When the gas-phase reaction GeCl4 + CH3CH2OH → GeCl3OCH2CH3 + HCl is calculated with ωB97X-D3(BJ), the length of the reacting Ge–Cl bond in the first reactant is 2.11 Å, the Mayer bond order of the reacting Ge-Cl bond in the first reactant is 1.12, the net charge on the Ge atom in reactant 1 by Hirshfeld partitioning is 0.42 e, the internuclear distance of the reacting H–O bond in the second reactant is 0.96 Å and the second-reactant Mayer bond order for the H–O bond that undergoes reaction is 0.98.